Calculated properties

formula  space group  case  functional  result
CuInSnGeO6  R3  -  SCAN  theoretical band gap 0.00 eV
Ta  Im-3m  neutral H interstitial, 32-atom cell  r2SCAN meta-GGA  density of states within about 0.4 eV of the Fermi level 1.196 states/eV per atom